Relaxed structures from a DFT study of SiH4 adsorbed on Si-terminated tetragonal MoSi2(112) precovered with 3.6 (Cp) per nm²

They can include metastable forms and reference structures, such as a clean host or a free molecule. Learned potentials proposed many of the starting structures, and made any amorphous part.

A slab (C30H30Mo32Si80), relaxed in rev-vdW-DF2 with the first 64 atoms held:
172
Lattice="12.8556 0 0 -0.0108 12.8556 0 0 0 27.5" pbc="T T F"
Si 0.033 0.033 6
Si 6.461 0.033 6
Si 3.244 3.247 6
Si 9.672 3.247 6
Si 0.028 6.461 6
Si 6.456 6.461 6
Si 3.239 9.675 6
Si 9.667 9.675 6
Si 4.03 0.817 6.673
Si 10.458 0.817 6.673
Si 0.814 4.031 6.673
Si 7.242 4.031 6.673
Si 4.025 7.245 6.673
Si 10.453 7.245 6.673
Si 0.808 10.459 6.673
Si 7.236 10.459 6.673
Mo 1.63 1.631 7.321
Mo 8.058 1.631 7.321
Mo 4.841 4.845 7.321
Mo 11.269 4.845 7.321
Mo 1.624 8.059 7.321
Mo 8.052 8.059 7.321
Mo 4.836 11.273 7.321
Mo 11.263 11.273 7.321
Si 5.657 2.445 7.968
Si 12.085 2.445 7.968
Si 2.44 5.659 7.968
Si 8.868 5.659 7.968
Si 5.652 8.873 7.968
Si 12.079 8.873 7.968
Si 2.435 12.087 7.968
Si 8.863 12.087 7.968
Si 0.015 0.015 8.641
Si 6.443 0.015 8.641
Si 3.226 3.229 8.641
Si 9.654 3.229 8.641
Si 0.01 6.443 8.641
Si 6.438 6.443 8.641
Si 3.221 9.657 8.641
Si 9.649 9.657 8.641
Mo 4.042 0.829 9.289
Mo 10.47 0.829 9.289
Mo 0.826 4.043 9.289
Mo 7.253 4.043 9.289
Mo 4.037 7.257 9.289
Mo 10.465 7.257 9.289
Mo 0.82 10.471 9.289
Mo 7.248 10.471 9.289
Si 1.642 1.643 9.937
Si 8.069 1.643 9.937
Si 4.853 4.857 9.937
Si 11.281 4.857 9.937
Si 1.636 8.071 9.937
Si 8.064 8.071 9.937
Si 4.847 11.285 9.937
Si 11.275 11.285 9.937
Si 5.639 2.427 10.609
Si 12.066 2.427 10.609
Si 2.422 5.641 10.609
Si 8.85 5.641 10.609
Si 5.633 8.855 10.609
Si 12.061 8.855 10.609
Si 2.417 12.069 10.609
Si 8.845 12.069 10.609
Mo 0.015 0.023 11.242
Mo 3.226 3.227 11.244
Mo 0.009 6.451 11.242
Mo 3.221 9.654 11.245
Mo 6.441 0.015 11.262
Mo 9.661 3.227 11.268
Mo 6.435 6.442 11.262
Mo 9.656 9.655 11.268
Si 0.803 4.024 11.836
Si 0.798 10.453 11.836
Si 4.029 0.811 11.86
Si 10.456 0.814 11.865
Si 7.235 4.032 11.871
Si 4.023 7.24 11.861
Si 10.451 7.241 11.865
Si 7.23 10.46 11.871
Si 1.647 1.619 12.735
Si 1.642 8.047 12.736
Si 8.053 1.631 12.752
Si 4.846 4.846 12.764
Si 11.266 4.859 12.759
Si 8.048 8.059 12.751
Si 4.84 11.274 12.765
Si 11.26 11.287 12.759
Mo 5.631 2.418 13.133
Mo 2.402 5.616 13.132
Mo 8.84 5.64 13.144
Mo 5.627 8.846 13.134
Mo 2.397 12.044 13.132
Mo 8.835 12.068 13.144
Mo 12.053 2.409 13.171
Mo 12.048 8.837 13.171
Si 0.03 0.038 13.845
Si 3.276 3.223 13.83
Si 0.024 6.467 13.846
Si 3.272 9.649 13.832
Si 6.461 0.04 13.862
Si 9.661 3.247 13.865
Si 6.456 6.467 13.861
Si 9.655 9.675 13.865
Si 0.814 3.98 14.282
Si 0.814 10.403 14.283
Si 3.987 0.768 14.455
Si 10.437 0.752 14.479
Si 7.22 3.984 14.468
Si 3.991 7.184 14.456
Si 10.428 7.184 14.479
Si 7.215 10.412 14.468
H 2.436 1.011 16.23
H 2.451 7.471 16.235
C 10.703 0.698 16.441
C 3.505 0.754 16.354
C 7.036 4.026 16.407
H 11.256 4.926 16.43
C 10.691 7.128 16.441
C 3.509 7.17 16.355
C 7.033 10.459 16.408
H 11.255 11.351 16.43
H 5.94 4.139 16.484
H 3.22 4.914 16.545
H 5.938 10.583 16.483
C 11.562 5.949 16.641
H 3.298 11.346 16.569
C 11.562 12.374 16.641
H 7.211 1.783 16.713
H 7.189 8.215 16.72
H 9.674 0.633 16.816
H 9.66 7.061 16.813
C 11.524 1.838 16.89
H 11.176 2.867 16.905
C 3.687 5.815 16.945
H 7.614 6.158 16.924
C 11.51 8.269 16.89
H 11.16 9.298 16.905
H 7.63 12.587 16.919
C 7.578 2.77 16.984
C 7.563 9.2 16.989
C 3.729 12.269 16.957
H 4.293 2.761 17.08
C 7.791 5.098 17.092
C 12.783 6.377 17.099
H 4.377 9.134 17.107
C 7.797 11.526 17.09
C 12.783 12.8 17.099
C 4.26 1.682 17.224
C 4.298 8.057 17.238
C 12.76 1.382 17.256
H 0.789 5.745 17.314
C 12.747 7.815 17.256
H 0.789 12.167 17.314
H 0.735 1.995 17.608
H 0.721 8.429 17.607
C 8.554 3.087 17.882
C 8.687 4.532 17.949
C 8.54 9.51 17.887
C 4.518 5.913 18.02
C 8.687 10.954 17.95
C 4.559 12.413 18.028
C 4.895 0.963 18.193
C 4.901 7.302 18.2
H 9.147 2.383 18.465
H 9.127 8.802 18.473
H 4.859 5.089 18.648
H 9.398 5.062 18.583
H 9.402 11.48 18.583
H 4.937 11.611 18.663
H 5.554 1.366 18.961
H 5.574 7.669 18.975
